| Crystal | Space group | Functional | (ρλ)_max (worst transport axis) [×10⁻¹⁶ Ω m²] |
|---|---|---|---|
| intermetallic Hf₄RuRh₃ | P4/mmm, No. 123 | r2SCAN | 8.45 |